First-principles data

orthorhombic La2Zn3Ge (Pmm2, #25) / AM05 / volume: 22.6 Å³ per atom
tetragonal Zn2MgAl2 (I4/mmm, #139) / PET-MAD-S 1.6 (machine-learned potential) / volume: 17.5 Å³ per atom
cubic CaMg3 (Fm-3m, #225) / HSE / theoretical band gap: 0.00 eV
monoclinic TlSbF4 (C2, #5), -1% biaxial strain in the (001) plane / HISS (remark: without LO-TO splitting) / highest zone-center phonon frequency: 546 cm⁻¹
InBrCl2 (P1) / LDA / volume: 26.6 Å³ per atom
orthorhombic Ga2AlBP4 (Amm2, #38) / GGA-PBEsol / formation energy: -0.28 eV per atom
rhombohedral LuRbO2 (R-3m, #166) / HSE / theoretical smallest direct gap: 2.130 eV
tetragonal Li2InGaTe4 (I-42m, #121) / MACE-MPA-0 (machine-learned potential) / elastic constant C44: 15.64 GPa / Poisson's ratio (Hill average): 0.313 / longitudinal speed of sound in a polycrystal: 3.054 km/s / transverse speed of sound in a polycrystal: 1.593 km/s / elastic Debye temperature: 167.4 K
rhombohedral Sn4PbSi3 (R3m, #160) / GGA-PBEsol / density of states within about 0.2 eV of the Fermi level: 0.157 states/eV per atom / shear modulus (Hill average): 24.27 GPa / Young's modulus (Hill average): 62.42 GPa / elastic constant C11: 81.19 GPa / elastic constant C12: 34.18 GPa / elastic constant C13: 27.34 GPa
tetragonal caesium lead bromide (CsPbBr3) (I4/mcm, #140), -0.8% biaxial strain in the (110) plane / r²SCAN / lattice constant a: 8.209 Å / lattice constant c: 11.96 Å / density: 4.780 g/cm³ / mean distance to the nearest neighbour: 3.129 Å / shortest distance from Pb to its first shell of neighbours: 2.977 Å / longest distance from Pb to its first shell of neighbours: 3.002 Å [lab value: unstrained CsPbBr3 (orthorhombic, Pnma): density 4.87 g/cm³ (300 K)]
Y2ZrScP2 (Immm), -1.6% biaxial strain in the (001) plane / GGA-PBEsol / density of states within about 0.2 eV of the Fermi level: 1.018 states/eV per atom / energy relative to the unstrained cell: 6.561 meV/atom / mean in-plane stress, positive in tension: -3.436 GPa
cubic manganese aluminum (MnAl) (Pm-3m, #221) / GW (G0W0@PBEsol) / density of states within about 0.2 eV of the Fermi level: 1.199 states/eV per atom / spin polarisation near the Fermi level: -46.33 %
monoclinic In5N3As2 (C2, #5) / r²SCAN / mean distance from the N site to its 4 nearest neighbours: 2.204 Å
tetragonal TaMo4 (I4/m, #87), +2.4% biaxial strain in the (001) plane / r²SCAN / density of states within about 0.2 eV of the Fermi level: 0.474 states/eV per atom / energy relative to the unstrained cell: 28.36 meV/atom / mean in-plane stress, positive in tension: 11.31 GPa
tetragonal BSi2P (I-42d, #122), +2.4% uniaxial strain along [100] / GGA-PBEsol / energy relative to the unstrained cell: 4.874 meV/atom / uniaxial stress, positive in tension: 4.532 GPa
rhombohedral RbNa4AuP2 (R-3m, #166) / MS2 (remark: doubtful: it includes the strain energy of another functional's geometry) / formation energy: -0.43 eV per atom